Simulation summary

compound  case  theory  remark  ¹⁷O quadrupole coupling constant (C_Q) [MHz]
reduced-density amorphous InGaZnO₄ (ρ = 4.75 g cm⁻³)  O atom (bonded to 3 In at 2.06 to 2.10 Å), defect-free, quenched sample 1  HSE06 on r2SCAN geometries  such values missed their lab check; a learned potential made the glass  4.06